{"compound": "Ti6CO2", "space_group": "Pnnm", "system": "(001) surface, 8.9 Å film", "method": "MACE-MPA-0 (machine-learned potential)", "surface energy per unit area [J m⁻²]": 1.91}
{"compound": "CoNi2Ta", "space_group": "I-4m2", "system": "(100)-oriented surface, 7.2-Å-thick slab", "method": "r²SCAN", "surface energy per unit area [J m⁻²]": 3.06}
{"compound": "Ga3NiSi2Y3", "space_group": "P-62m", "system": "(10-10)-oriented surface, 5.9-Å-thick slab", "method": "LDA", "remark": "doubtful: it includes the strain energy of another functional's geometry", "surface energy per unit area [J m⁻²]": 1.40}
{"compound": "Al2GaIn3N6", "space_group": "C2", "system": "(100)-oriented surface, 9.9-Å-thick slab", "method": "r2SCAN+D3(BJ)", "surface energy per unit area [J m⁻²]": 2.13}
{"compound": "La8Zn", "space_group": "I4/mmm", "system": "(110) surface, 15.1 Å film", "method": "r²SCAN", "surface energy per unit area [J m⁻²]": 0.69}
{"compound": "ordered PbSe0.5Te0.5", "space_group": "Pmn2_1", "system": "(010)-oriented surface, 12.6-Å-thick slab", "method": "LDA", "remark": "doubtful: it includes the strain energy of another functional's geometry", "surface energy per unit area [J m⁻²]": 0.27}
{"compound": "Ca4O3F2", "space_group": "C2/m", "system": "(001) surface, 14.3 Å film", "method": "SevenNet-0+D3(BJ) (machine-learned potential)", "surface energy per unit area [J m⁻²]": 0.57}
{"compound": "Pt5Ni4", "space_group": "C2/m", "system": "(001) surface, 7.6 Å film", "method": "HSE06", "remark": "doubtful: it includes the strain energy of another functional's geometry", "surface energy per unit area [J m⁻²]": 1.85}